Simulation summary

Calculations on zinc-site magnesium neighboring zinc-site copper (Mg_Zn–Cu_Zn) in zincite (ZnO) (charge +1, spin 1, about C1 symmetry, nucleus: Zn with 4 O at 1.95 to 2.04 Å, 3.31 Å from the atom with the most spin) with r2SCAN on HSE06 geometries yield a quadrupole coupling eQVzz/h of ⁶⁷Zn of 10.7 MHz and a net spin on the atom (in its Voronoi cell) of 0.006 electrons.